Simulation summary

* slab model of the orthorhombic Pca21 ZrO2 (101) surface (free-standing, 8 cation layers), polar axis c, with 1 × (O replaced by 2 Cl) on each face per 37 Å² cell, faces named by its polarization as cut: r²SCAN+rVV10 (remark: not checked against measurements; the film left that phase as it relaxed, and what it became depends on the search) mean bond length of Cl bound to 1 cation (at the polarization's positive face) 2.38 Å, mean Bader charge of Cl bound to 1 cation (at the polarization's positive face) -0.64 e, mean cation–Cl bond length for 2-coordinate Cl on the positively polarized surface 2.71 angstrom, average Bader charge of 2-fold coordinated Cl on the positive polar surface -0.70 e, mean cation–O bond length for 3-coordinate O on the positively polarized surface 2.10 angstrom, average Bader charge of 3-fold coordinated O on the positive polar surface -1.30 e
* a free-standing (100) film of 8 cation layers cut from tetragonal (P42/nmc) HfO2, indexed on a 3.6 × 3.6 × 5.2 Å cell, with 1 HCl taken up on each face per 37 Å² cell: r²SCAN+rVV10 (remark: not checked against measurements) ⟨d(Cl–cation)⟩ for surface Cl bound to 1 cation 2.41 angstrom, mean QTAIM charge of surface chlorine bonded to 1 cation -0.68 e, avg. bond length of surface O (CN = 3) 2.09 angstrom, Bader partial charge averaged over surface oxygen atoms bridging 3 cations -1.30 e, average metal–OH bond length of surface μ_2-OH 2.20 angstrom, average Bader charge on surface OH groups coordinated to 2 metal atoms -0.70 e